First-principles data

| formula | system | theory | remark | result |
|---|---|---|---|---|
| initially bare Al(100), then modified (added F: 0.8 per nm²) | recoil ejection of Al from the surface, kick along the outward normal to the Al atom, which has 8 Al-Al and 1 Al-F bonds to the surface and lies 1.16 Å below the highest atom, 1.27 nm² cell at 0 K, one trajectory after a recoil of 4.996 eV | r²SCAN molecular dynamics | - | gain in potential energy (at 9 fs) 0.60 eV; gain in potential energy (at 19.08 fs) 0.75 eV; gain in potential energy (at 29.83 fs) 1.24 eV; gain in potential energy (at 41.45 fs) 1.81 eV; gain in potential energy (at 51.93 fs) 2.16 eV; gain in potential energy (at 65.77 fs) 2.77 eV |
| bare Si(111), with adatoms and rest atoms (2×2) | one impact of a neutral 25 eV Ar atom, incident along the normal, on a line that passes 1.28 Å from Si 1.3 Å below the top and 1.35 Å from Si 1.8 Å below the top, slab at 0 K, depths below the host's highest atom, negative above it | r²SCAN molecular dynamics | one trajectory, not a mean | gain in potential energy (at 34.5 fs) 10.18 eV; gain in potential energy (at 45 fs) 9.28 eV; gain in potential energy (at 87.2 fs) 17.12 eV; gain in potential energy (at 165.2 fs) 14.18 eV; gain in potential energy (at 237.2 fs) 12.56 eV; gain in potential energy (at 288.2 fs) 11.21 eV |